| compound | symmetry | case | theory | remark | isotropic hyperfine constant a_iso of ¹³⁹La [MHz] | anisotropic ¹³⁹La hyperfine coupling constant b (A∥ = a + 2b) [MHz] |
|---|---|---|---|---|---|---|
| hexagonal La2O3 | #164 | C atom occupying a La lattice site, charge +3, spin 1, about C1 symmetry, nucleus: La with 7 O at 2.32 to 2.70 Å, 2.7 Å from the atom with the most spin | DFT-HSE06 | a lower, rearranged state exists; not fully relaxed; the isotropic part lacks core polarization | -3.67 | 13.5 |
| ordered Hf0.5Zr0.5O2 | #7 | La atom occupying a Hf lattice site, polar orthorhombic phase, Hf and Zr in alternate (001) planes, charge 0, spin 1/2, about C1 symmetry, nucleus: La with 8 O at 2.22 to 3.03 Å, part of the defect, 4.7 Å from the atom with the most spin | r2SCAN on HSE06 geometries | a lower, rearranged state exists; the defect's images may have set the spin's place; the isotropic part lacks core polarization | 46.6 | 21.5 |